Simulation summary

Crystal, Space group, Functional, Result
orthorhombic AlAg4La, Cmmm, DFT-r2SCAN, quadrupole coupling size (Al) 1.69 MHz; highest NQR line (Al) 0.476 MHz
tetragonal CrMnBiO6, P4_2nm, r2SCAN+U, "sizes of spin moments (with spin-orbit coupling, Mn) 2.58 μB; sizes of spin moments (with spin-orbit coupling, Cr) 2.37 μB"
monoclinic Tl2Rb2Te2Se, C2/m, r2SCAN+rVV10, volume 39.9 Å³ per atom
triclinic C4H14F4N2O2V, P-1, r2SCAN+rVV10, bulk over shear modulus 2.05; longitudinal sound speed 5.10 km/s; transverse sound speed 2.77 km/s; mean sound speed 3.09 km/s; Debye temperature 470 K; minimum lattice thermal conductivity 1.5 W/(m K)
triclinic C4H8N16O2, P-1, r2SCAN+rVV10, calculated least direct gap 1.71 eV
rhombohedral In3TeSe3, R-3, r2SCAN+rVV10, resistivity times mean free path along worst axis 146 ×10⁻¹⁶ Ω m²
tetragonal CuBa2Si2O7, P-42_1m, DFT-r2SCAN, distance to the next valence band of its spin 0.00 eV
LiAcPt2Si2, P-3m1, DFT-r2SCAN, field gradient Vzz (Li) 0.13 ×10²¹ V/m²; field gradient's asymmetry (Li) 0.00; quadrupole coupling size (Li) 0.127 MHz; highest NQR line (Li) 0.063 MHz; field gradient Vzz (Ac) -6.71 ×10²¹ V/m²; field gradient's asymmetry (Ac) 0.00